trigonal HSi3 (space group P-3m1, no. 164), atomically thin sheet, 2 layers thick / LDA / electron affinity 3.96 eV
wurtzite gallium(III) arsenide (space group P63mc, no. 186), (11-20)-oriented surface, film thickness 8.0 Å / PBE+D4 / electron affinity 3.60 eV; vs observed: GaAs (F-43m): electron affinity 4.07 eV (p-type)
TiMoN2, (10-10) film, about 7 Å thick / PBEsol / calculated band gap 0.00 eV
black arsenic, atomically thin sheet, 2 layers thick / LDA / ionization energy 4.36 eV
trigonal Al2InN4Y (space group P3m1, no. 156) / AM05 / calculated band gap 1.44 eV
cubic AsGa4P3 (space group P-43m, no. 215) / PET-MAD-S 1.6 (machine-learned potential) / bulk modulus 73 GPa
monoclinic GeN4Si2 (space group Pm, no. 6), neutral Ge monovacancy (site 1 of 2), 28-atom simulation cell / mBJ / largest spin moment on one atom 0.613 μB
trigonal In2NP (space group P3m1, no. 156), (11-20)-oriented surface, film thickness 3.9 Å / LAK / electron affinity 3.71 eV
tetragonal InN4Sc2Y (space group I-4m2, no. 119) / PBEsol / elastic constant C13 114.1 GPa / elastic constant C33 346.7 GPa / elastic constant C44 134.6 GPa
WTiO4 (space group Pmma) / PBEsol / volume 11.2 Å³ per atom
rhombohedral S3SeSn2 (space group R-3m, no. 166) / PET-MAD-S 1.6 (machine-learned potential) / volume 24.4 Å³ per atom
orthorhombic AlIn2P2Sb (space group Imm2, no. 44) / r2SCAN / calculated widest gap near the Fermi level 0.690 eV / calculated gap between filled and empty levels 0.690 eV